{"compound": "monoclinic zirconia", "system": "pair made of Ta incorporated on the Zr sublattice and Si incorporated on the Zr sublattice, charge 0, spin 1/2, about C1 symmetry, nucleus: Ta with 7 O at 1.95 to 2.27 Å, part of the defect, 3.74 Å from the atom with the most spin", "method": "DD-PBE0 on HSE06 geometries", "remark": "transition-metal guests' couplings missed their lab check; this charge is never the stable one; the isotropic part lacks core polarization", "¹⁸¹Ta anisotropic hyperfine parameter b (A∥ = a + 2b) [MHz]": -1.09}
{"compound": "orthorhombic titanium disilicide", "space_group": "Fddd, No. 70", "system": "I bound to the Ti vacancy", "method": "DFT (r2SCAN)", "remark": "not checked against measurements; the small cell strains the interstitial, raising its energy", "log₁₀(N_vac/N_host) for a trapped I fraction of 0.5 at T = 100 °C": -33.4, "log₁₀(N_vac/N_host) for a trapped I fraction of 0.5 at T = 400 °C": -18.9, "log₁₀(N_vac/N_host) for a trapped I fraction of 0.5 at T = 800 °C": -12.2}
{"compound": "beta-ZrF4 (100)", "system": "ligand transfer F* + Al(CH3)3 → CH3* + AlF(CH3)2, which hands CH3 to a top Zr atom (originally bonded to 6 F; already with 1 CH3 in place of as many F), surface unit cell of 1.54 nm²", "method": "HSE06-D3(BJ)//r²SCAN+rVV10", "remark": "not checked against measurements; the product has a lower form", "ΔE (separated reactants → separated products) [eV]": 0.83, "product desorption energy [eV]": 1.44}
{"compound": "gas-phase reaction Pd(PF3)4 → Pd(PF3)3 + PF3", "method": "PBE0-D3(BJ)", "remark": "not checked against measurements", "entropy change of the reaction at 298 K and 1 bar [J/(mol K)]": 193}
{"compound": "rutile tin dioxide", "space_group": "P42/mnm, No. 136", "system": "pair made of Al incorporated on the Sn sublattice and Al incorporated on the Sn sublattice, charge -1, spin 1/2, about Cs symmetry, nucleus: Sn with 6 O at 2.05 to 2.11 Å, 3.55 Å from the atom with the most spin", "method": "DD-PBE0 on HSE06 geometries", "spin-up minus spin-down electron count in the atom's Voronoi cell [electrons]": 0.000}
{"compound": "hydroxylated wurtzite ZnO(10-10), with 3.0 terminal OH, 3.0 bridging OH and 3.0 H2O per nm²", "system": "etch step *Zn + *OH + HF(g) → *Zn-F + H2O(g) (HF turning OH into H2O), 1.34 nm² cell", "method": "HSE06-D3(BJ)//r²SCAN+rVV10", "remark": "not checked against measurements", "adsorption energy E_ads before reaction (negative = exothermic) [eV]": -0.81, "ΔE_rxn with reactants and products at infinite separation [eV]": -0.31, "reaction energy from separated reactants to adsorbed products [eV]": -1.01, "desorption energy of the gas-phase product [eV]": 0.70}
{"compound": "dissociation of adsorbed CH3F into adsorbed CH3 and F on the Co/Si-terminated CoSi2(110) surface", "method": "rev-vdW-DF2", "carbon-fluorine distance in the activated complex (bond being broken) [Å]": 1.88, "abs(ν_imag) at the TS, rigid slab [cm-1]": 553, "Bader charge on the adsorbate in the transition state (net) [e]": -0.40, "zero-point energy contribution to the forward activation barrier [eV]": -0.10}
{"compound": "amorphous multicomponent oxide with In, Ga and Zn cations in a mole ratio of 2:3:1", "system": "O atom (bonded to 4 In at 2.07 to 2.30 Å), pristine, quenched model 4", "method": "HSE06 on r²SCAN geometries", "remark": "such values missed their lab check; a learned potential made the glass", "¹⁷O QCC (C_Q) [MHz]": -3.55}
{"compound": "O-site vacancy defect within a 180° ferroelectric domain wall lying in the (110) plane of tetragonal PbTiO3", "system": "pseudomorphic to SrTiO3, q = +2, defect coordinates (0.5, 0.5, 0) referred to the non-polar parent structure, defect coverage of one per 91 Å² of wall", "method": "r²SCAN on r²SCAN+rVV10 geometries", "remark": "not checked against measurements; uncorrected for its images' field, which can attract the wall", "energy barrier for the domain wall to step through the defect in the easier direction [eV]": 0.030, "migration barrier for the domain-wall step through the defect, harder direction [eV]": 0.031, "Ea for domain-wall motion past the defect (overall, easy direction) [eV]": 0.632, "maximum cumulative energy rise as the domain wall passes the defect, harder direction [eV]": 0.633}
{"compound": "amorphous In-Zn oxide (In:Zn = 2:1)", "system": "Zn atom (bonded to 4 O; 3.09 Å from the defect) at an O vacancy (charge 0; the missing O was bonded to 3 In; nearest metals In at 1.9 Å, In at 2.0 Å, In at 2.5 Å, Zn at 3.0 Å and Zn at 3.1 Å)", "method": "DFT (r2SCAN)", "remark": "such values missed their lab check; a learned potential made the glass", "⁶⁷Zn quadrupolar coupling constant C_Q [MHz]": 26.4, "EFG asymmetry parameter η": 0.38}
{"compound": "rutile TiO2", "space_group": "P42/mnm", "system": "Tc on Ti's site, net spin 1 μB at charge +2 and 2 μB at charge +1", "method": "HISS", "remark": "depends on the cell's size; such values missed their lab check", "emission bandwidth at 0 K for electron capture by a center of charge +2 [eV]": 0.53}
{"compound": "diamond cubic silicon", "system": "pair made of interstitial O and In at a substitutional site, total magnetic moment 1 μB for q = 0 and 0 μB for q = -1", "method": "DFT (r2SCAN)", "remark": "the pair isn't bound at some charges", "generalized coordinate change ΔQ, charge states 0/-1 [amu^½ Å]": 4.63, "maximum displacement of any atom between the q = 0 and q = -1 geometries [Å]": 0.90}
{"compound": "α-quartz SiO2", "space_group": "P3221", "system": "S on O's site next to Sn on Si's site, in its lowest form at each charge", "method": "hybrid DFT (HSE06)", "remark": "not checked against measurements", "relaxation volume of the defect with charge -1, electron chemical potential at the VBM [Å³]": 51.2, "relaxation volume at charge -1, Fermi level at the bottom of the conduction band [Å³]": 34.3}
{"compound": "Si0.5Ge0.5(100) with OH on the Si atom and H on the Ge atom of every dimer, alternating sides along the row", "system": "band of the antisymmetric C-H stretch of CH3 bonded to N (the higher in wavenumber of 2 such; 3 modes per cell) at the reacting site after the step O-H* + Hf(NMe2)4 → O-Hf(NMe2)3* + HNMe2, 1.2 nm² supercell", "method": "DFT-PBEsol", "remark": "one random arrangement of the alloy; the product may have lower forms", "intensity-weighted average harmonic wavenumber [cm-1]": 3012}
{"compound": "tetragonal strontium titanate", "system": "Au incorporated on the Ti sublattice, charge -2, spin 1/2, about C1 symmetry, nucleus: O with 1 Ti at 1.75 Å, 1 Au at 2.31 Å and 3 Sr at 2.45 to 3.08 Å, 2.31 Å from the atom with the most spin", "method": "hybrid DFT (HSE06)", "remark": "this charge is never the stable one; some of the distortion may be the host's own", "p-orbital spin population in the atom's PAW sphere [electrons]": -0.001}
{"compound": "Sb atom dissolved interstitially in amorphous Ir45Ta55", "system": "relaxed from the largest voids, site-averaged", "method": "DFT (r2SCAN)", "remark": "a learned potential made the glass", "net Bader charge on Sb at the saddle point of the lowest-barrier jump [e]": -0.12, "Sb Bader volume in the transition state for the lowest-barrier migration hop [Å³]": 19.7, "magnetic moment on Sb at the transition state for the lowest-energy-barrier hop [μB]": 0, "dNN(Sb) at the saddle point of the lowest-barrier hop [Å]": 2.53}
{"compound": "H interstitial near where HfO2 meets the (110) face of GaAs", "system": "1.7 Å into the amorphous HfO2 from interface 2, the lower (110) face of GaAs against HfO2, bonded to 1 O at charge +1, bonded to 1 Ga + 1 Hf at charge -1, Fermi level at the VBM of GaAs, against H2 molecules", "method": "DFT (r2SCAN)", "remark": "one site in one model; the H stays a proton, with its electrons on the stack's own atoms; not checked against measurements", "formation energy, charge state 0 [eV]": 0.99}
{"compound": "amorphous In-Ga oxide (In:Ga = 1:2)", "system": "Ga atom (bonded to 5 O; 2.64 Å from the defect) at interstitial H (charge +1; as a hydroxyl; nearest metals Ga at 2.5 Å, Ga at 2.6 Å, Ga at 2.8 Å, Ga at 2.9 Å and In at 3.1 Å)", "method": "DFT (r2SCAN)", "remark": "not checked against measurements; a learned potential made the glass; includes a lasting rearrangement of the glass; without the cell's charged background, about 0.2 eV higher per unit of positive charge; with the core hole its sign may differ", "initial-state Ga 1s core-level shift (CLS) from the mean Ga binding energy in the defect-free film [eV]": 0.15, "Ga 1s binding energy shift in the initial-state approximation, relative to the same atom without the defect [eV]": 0.04}
{"compound": "single Hf adatom at a close-packed step on the W(110) surface", "method": "transition-state theory on RPBE with r²SCAN+rVV10's prefactor", "remark": "the same calculation in r2SCAN+rVV10 missed its lab check on barriers", "jump rate per path over the step edge to the lower terrace at 25 °C [s⁻¹]": 5.9e-16, "jump rate per path over the step edge to the lower terrace at 100 °C [s⁻¹]": 2e-10, "jump rate per path over the step edge to the lower terrace at 250 °C [s⁻¹]": 0.00042, "jump rate per path over the step edge to the lower terrace at 400 °C [s⁻¹]": 1.3}
{"compound": "T-phase (P4mm) PbTiO3 (001) layer between two grounded Al (001) contacts", "system": "16 cation planes thick, ending in TiO2 below and PbO above, fcc Al strained to fit the film, abrupt single-domain model, polarized toward the top interface, at the interface that the polarization points toward", "method": "r²SCAN+rVV10", "remark": "not checked against measurements", "areal number density of film Pb to electrode Al contacts [per nm²]": 6.6, "shortest Pb(film)–Al(electrode) distance [Å]": 2.87, "mean contact distance d(Pb_film–Al_electrode) [Å]": 2.87}
{"compound": "a-Ga2O3", "system": "O atom (bonded to 3 Ga at 1.87 to 1.98 Å), pristine, quenched model 6", "method": "HSE06 on r²SCAN geometries", "remark": "such values missed their lab check; a learned potential made the glass", "¹⁷O QCC (C_Q) [MHz]": -2.85}
{"compound": "inward diffusion of H on Mo/Si-terminated MoSi2 (110) (tetragonal)", "system": "1.9 H/nm², most stable site at depth ≤ 2.15 Å → most stable site at 2.15–4.3 Å depth", "method": "RPBE on rescaled rev-vdW-DF2 geometries", "remark": "not checked against measurements", "overall barrier height excluding zero-point energy [eV]": 0.58}
{"compound": "Co_Ni at the Σ5(210)[001] STGB in NiAl (CsCl structure)", "system": "boundary loaded with 1.36 solute atoms per nm²", "method": "LDA + Landauer transport", "remark": "the same calculation in r2SCAN missed its lab check on pure metals' clean boundaries; the solute hardly binds there; the solute's site lies off the boundary plane; what a magnetic solute adds depends strongly on the functional; the functionals differ on the solute's moment; may not be converged; its magnetic state is unsure", "additional specific resistance due to the solute [fΩ m²]": 0.065, "specific resistance [fΩ m²]": 0.838, "average reflection probability R [%]": 46.2, "ballistic Landauer conductance per unit area [×10¹⁵ S/m²]": 0.5511}
{"compound": "LaAlO3 (amorphous)", "system": "one He atom", "method": "r²SCAN on r²SCAN+rVV10 geometries", "remark": "not checked against measurements; a learned potential made the glass; in some cells the top is approximate, as no saddle converged", "5-cell median of the bottleneck energy on the easiest permeation path through the glass, relative to the permeant in vacuum [eV]": 1.26}